Crystal & Space group & Case & Method & Result \\
\hline
ZrWCoSi2 & I-4m2 & +3% equibiaxial strain in (110) & HSE06 hybrid DFT & density of states within about 0.2 eV of the Fermi level 0.294 states/eV per atom; spin polarisation near the Fermi level -14.53 %; largest spin moment on one atom 2.104 μB; energy relative to the unstrained cell 33.06 meV/atom; mean in-plane stress, positive in tension 11.17 GPa \\
CdAlSbTe & R3m & on the lattice of CdAlBiTe & M08-HX & computed smallest direct gap 3.718 eV \\
Au2MnZrSe4 & Fmm2 & - & r2SCAN meta-GGA & net magnetic moment 0.00 μB per atom \\
Ba3SrCd2S6 & Cm & - & r2SCAN meta-GGA & formation energy -1.83 eV per atom \\